WC run on (100) TiNbO4 surface (I-4m2, #119), 7.8 Å film finished: work function = 3.8 eV
PBE+D3(BJ) run on (001) rock-salt aluminium arsenide surface (Fm-3m, #225), 10.6 Å film (remark: doubtful: it includes the strain energy of another functional's geometry) finished: surface energy σ = 0.7 J/m²